{"formula": "Mg3BN3", "sg": "P4/mmm", "xc": "vdW-DF2", "c33 [GPa]": 259.1, "c44 [GPa]": 41.25, "Poisson's ratio (Voigt–Reuss–Hill average)": 0.270, "longitudinal sound speed in the polycrystalline material [km s⁻¹]": 8.608, "transverse elastic wave velocity in the polycrystal [km s⁻¹]": 4.830, "Debye temperature from elastic constants [K]": 709.7}
{"formula": "rhombohedral GaCu2AuHf4", "sg": "R-3m", "xc": "DFT (r2SCAN)", "c33 [GPa]": 211.2, "c44 [GPa]": 27.82, "Poisson's ratio (Voigt–Reuss–Hill average)": 0.396, "longitudinal sound speed in the polycrystalline material [km s⁻¹]": 3.769, "transverse elastic wave velocity in the polycrystal [km s⁻¹]": 1.563, "Debye temperature from elastic constants [K]": 201.8}
{"formula": "rhombohedral LaAgO2", "sg": "R-3m", "xc": "DFT (r2SCAN)", "c33 [GPa]": 192.9, "c44 [GPa]": 7.51, "Poisson's ratio (Voigt–Reuss–Hill average)": 0.393}
{"formula": "Ag4Sn", "sg": "R-3m", "xc": "DFT (r2SCAN)", "c33 [GPa]": 128.1, "c44 [GPa]": 18.10, "Poisson's ratio (Voigt–Reuss–Hill average)": 0.362, "longitudinal sound speed in the polycrystalline material [km s⁻¹]": 3.499, "transverse elastic wave velocity in the polycrystal [km s⁻¹]": 1.627, "Debye temperature from elastic constants [K]": 204.1}
{"formula": "tetragonal FeZrC2", "sg": "P4/nmm", "xc": "DFT-PBEsol", "c33 [GPa]": 538.5, "c44 [GPa]": 95.64, "Poisson's ratio (Voigt–Reuss–Hill average)": 0.291, "longitudinal sound speed in the polycrystalline material [km s⁻¹]": 7.915, "transverse elastic wave velocity in the polycrystal [km s⁻¹]": 4.299, "Debye temperature from elastic constants [K]": 663.5}
{"formula": "TiCrN", "sg": "P4/nmm", "xc": "HSE03", "c33 [GPa]": 515.7, "c44 [GPa]": 146.6, "Poisson's ratio (Voigt–Reuss–Hill average)": 0.247, "longitudinal sound speed in the polycrystalline material [km s⁻¹]": 9.187, "transverse elastic wave velocity in the polycrystal [km s⁻¹]": 5.327, "Debye temperature from elastic constants [K]": 814.0}
{"formula": "tetragonal ZnAgPtPd", "sg": "I4/mmm", "xc": "DFT (r2SCAN)", "c33 [GPa]": 177.7, "c44 [GPa]": 77.47, "Poisson's ratio (Voigt–Reuss–Hill average)": 0.371, "longitudinal sound speed in the polycrystalline material [km s⁻¹]": 4.106, "transverse elastic wave velocity in the polycrystal [km s⁻¹]": 1.859, "Debye temperature from elastic constants [K]": 252.7}
{"formula": "rhombohedral LaYSbBi", "sg": "R3m", "xc": "hybrid DFT (HSE06)", "c33 [GPa]": 86.72, "c44 [GPa]": 46.84, "Poisson's ratio (Voigt–Reuss–Hill average)": 0.253, "longitudinal sound speed in the polycrystalline material [km s⁻¹]": 3.812, "transverse elastic wave velocity in the polycrystal [km s⁻¹]": 2.192, "Debye temperature from elastic constants [K]": 225.9}
{"formula": "rhombohedral ordered Mg0.5Zn0.5S0.25Te0.75", "sg": "R3m", "xc": "DFT (r2SCAN)", "c33 [GPa]": 89.56, "c44 [GPa]": 15.58, "Poisson's ratio (Voigt–Reuss–Hill average)": 0.330, "longitudinal sound speed in the polycrystalline material [km s⁻¹]": 3.986, "transverse elastic wave velocity in the polycrystal [km s⁻¹]": 2.009, "Debye temperature from elastic constants [K]": 219.4}
{"formula": "rhombohedral GaAl3P3Bi", "sg": "R3m", "xc": "DFT-PBEsol", "c33 [GPa]": 129.6, "c44 [GPa]": 32.56, "Poisson's ratio (Voigt–Reuss–Hill average)": 0.277, "longitudinal sound speed in the polycrystalline material [km s⁻¹]": 5.412, "transverse elastic wave velocity in the polycrystal [km s⁻¹]": 3.006, "Debye temperature from elastic constants [K]": 351.5}
{"formula": "hexagonal Ga2RuZr6", "sg": "P-62m", "xc": "HSEsol", "c33 [GPa]": 194.7, "c44 [GPa]": 63.04, "Poisson's ratio (Voigt–Reuss–Hill average)": 0.293, "longitudinal sound speed in the polycrystalline material [km s⁻¹]": 5.229, "transverse elastic wave velocity in the polycrystal [km s⁻¹]": 2.827, "Debye temperature from elastic constants [K]": 347.8}
{"formula": "trigonal Nb3TiB2Sn2", "sg": "P3m1", "case": "on the lattice of Nb3TiC2Sn2", "xc": "DFT-PBEsol", "c33 [GPa]": 307.0, "c44 [GPa]": 139.9, "Poisson's ratio (Voigt–Reuss–Hill average)": 0.276, "longitudinal sound speed in the polycrystalline material [km s⁻¹]": 6.299, "transverse elastic wave velocity in the polycrystal [km s⁻¹]": 3.505, "Debye temperature from elastic constants [K]": 468.3}
{"formula": "CdGeTeO6", "sg": "P312", "xc": "hybrid DFT (HSE06)", "c33 [GPa]": 151.2, "c44 [GPa]": 39.52, "Poisson's ratio (Voigt–Reuss–Hill average)": 0.307, "longitudinal sound speed in the polycrystalline material [km s⁻¹]": 5.868, "transverse elastic wave velocity in the polycrystal [km s⁻¹]": 3.097, "Debye temperature from elastic constants [K]": 450.1}
{"formula": "tetragonal MoSc2O6", "sg": "I-42m", "case": "on the lattice of Lu2MoO6", "xc": "DFT-PBEsol", "c33 [GPa]": 180.3, "c44 [GPa]": 25.85, "Poisson's ratio (Voigt–Reuss–Hill average)": 0.315, "longitudinal sound speed in the polycrystalline material [km s⁻¹]": 6.010, "transverse elastic wave velocity in the polycrystal [km s⁻¹]": 3.126, "Debye temperature from elastic constants [K]": 438.6}
{"formula": "trigonal Mn4WHf", "sg": "P-3m1", "xc": "DFT-PBEsol", "c33 [GPa]": 416.4, "c44 [GPa]": 86.83, "Poisson's ratio (Voigt–Reuss–Hill average)": 0.350, "longitudinal sound speed in the polycrystalline material [km s⁻¹]": 5.539, "transverse elastic wave velocity in the polycrystal [km s⁻¹]": 2.663, "Debye temperature from elastic constants [K]": 381.8}
{"formula": "Fe2IrB3", "sg": "R32", "xc": "DFT (r2SCAN)", "c33 [GPa]": 710.1, "c44 [GPa]": 199.3, "Poisson's ratio (Voigt–Reuss–Hill average)": 0.282, "longitudinal sound speed in the polycrystalline material [km s⁻¹]": 7.089, "transverse elastic wave velocity in the polycrystal [km s⁻¹]": 3.905, "Debye temperature from elastic constants [K]": 624.1}
{"formula": "rhombohedral In2Cu2Mg3", "sg": "R-3m", "xc": "hybrid DFT (HSE06)", "c33 [GPa]": 83.29, "c44 [GPa]": 23.65, "Poisson's ratio (Voigt–Reuss–Hill average)": 0.321, "longitudinal sound speed in the polycrystalline material [km s⁻¹]": 4.044, "transverse elastic wave velocity in the polycrystal [km s⁻¹]": 2.079, "Debye temperature from elastic constants [K]": 257.9}
{"formula": "trigonal ordered Mg0.25Cd0.75Se0.75Te0.25", "sg": "P3m1", "xc": "DFT-PBEsol", "c33 [GPa]": 74.41, "c44 [GPa]": 12.15, "Poisson's ratio (Voigt–Reuss–Hill average)": 0.364, "longitudinal sound speed in the polycrystalline material [km s⁻¹]": 3.582, "transverse elastic wave velocity in the polycrystal [km s⁻¹]": 1.655, "Debye temperature from elastic constants [K]": 180.4}
{"formula": "trigonal W4Ta2C3N3", "sg": "P3m1", "xc": "DFT (r2SCAN)", "c33 [GPa]": 861.2, "c44 [GPa]": 220.8, "Poisson's ratio (Voigt–Reuss–Hill average)": 0.233, "longitudinal sound speed in the polycrystalline material [km s⁻¹]": 6.756, "transverse elastic wave velocity in the polycrystal [km s⁻¹]": 3.984, "Debye temperature from elastic constants [K]": 598.9}
{"formula": "wurtzite CdO", "case": "started as wurtzite", "xc": "DFT (r2SCAN)", "c33 [GPa]": 94.21, "c44 [GPa]": 19.02, "Poisson's ratio (Voigt–Reuss–Hill average)": 0.427, "longitudinal sound speed in the polycrystalline material [km s⁻¹]": 4.336, "transverse elastic wave velocity in the polycrystal [km s⁻¹]": 1.548, "Debye temperature from elastic constants [K]": 205.7, "experiment": "CdO (NaCl structure, Fm-3m): Debye temperature 255 K (diffraction, divalent-ion scattering factors, X-ray Debye-Waller factors)"}
{"formula": "NiCo3Al4", "sg": "P4/mmm", "xc": "DFT-PBEsol", "c33 [GPa]": 212.3, "c44 [GPa]": 146.3, "Poisson's ratio (Voigt–Reuss–Hill average)": 0.293, "longitudinal sound speed in the polycrystalline material [km s⁻¹]": 7.010, "transverse elastic wave velocity in the polycrystal [km s⁻¹]": 3.795, "Debye temperature from elastic constants [K]": 560.5}
{"formula": "hexagonal YbRbS2", "sg": "P63/mmc", "xc": "hybrid DFT (HSE06)", "c33 [GPa]": 89.49, "c44 [GPa]": 26.09, "Poisson's ratio (Voigt–Reuss–Hill average)": 0.243, "longitudinal sound speed in the polycrystalline material [km s⁻¹]": 4.141, "transverse elastic wave velocity in the polycrystal [km s⁻¹]": 2.413, "Debye temperature from elastic constants [K]": 268.3}
{"formula": "trigonal MnMgTeO6", "sg": "P312", "xc": "DFT (r2SCAN)", "remark": "not the ground state", "c33 [GPa]": 171.8, "c44 [GPa]": 61.52, "highest spin moment of any atom [μ_B]": 2.794, "Poisson's ratio (Voigt–Reuss–Hill average)": 0.258, "longitudinal sound speed in the polycrystalline material [km s⁻¹]": 6.857, "transverse elastic wave velocity in the polycrystal [km s⁻¹]": 3.918}
{"formula": "rhombohedral NiRaCl6", "sg": "R-3m", "xc": "DFT (r2SCAN)", "c33 [GPa]": 73.81, "c44 [GPa]": 10.02, "Poisson's ratio (Voigt–Reuss–Hill average)": 0.318, "longitudinal sound speed in the polycrystalline material [km s⁻¹]": 3.191, "transverse elastic wave velocity in the polycrystal [km s⁻¹]": 1.649, "Debye temperature from elastic constants [K]": 187.7}